With CCSD(T)//ωB97X-D3(BJ), we obtain for gaseous Zr(OEt)2 (name: diethoxozirconium) (remark: not checked against measurements) a vertical detachment energy of the anion of 0.84 eV.

Calculations on gaseous Ge(OH)(iPr-amd) (name: (N,N'-diisopropylacetamidinato)(hydroxo)germanium) with PBE0-D3(BJ)//ωB97X-D3(BJ) (remark: not checked against measurements; the ion is at best metastable) yield an anion vertical detachment energy (after anion rearrangement) of 1.09 eV.

With ωB97M-V//ωB97X-D3(BJ), we obtain for gaseous Cu(acac)(thf) (name: (acetylacetonato)(tetrahydrofuran)copper) (remark: not checked against measurements; the ion is at best metastable) a vertical detachment energy of the anion (weakly bound fragments) of 0.93 eV.

With ωB97M-V//ωB97X-D3(BJ), we obtain for gaseous CuCp(NCMe) (name: (acetonitrile)(cyclopentadienyl)copper) (remark: not checked against measurements) an anion vertical detachment energy (after anion rearrangement) of 2.25 eV.